monoclinic HfO2 [#14], Hg_Hf defect, M_tot = 1 μ_B at q = +1, M_tot = 0 μ_B at q = 0
functional: HSE06 hybrid DFT
remark: such energies were too low in their lab check
Eem for electron capture at q = +1 (vertical, if radiative): 3.41 eV
vertical defect-to-conduction-band transition energy, initial charge 0: 5.53 eV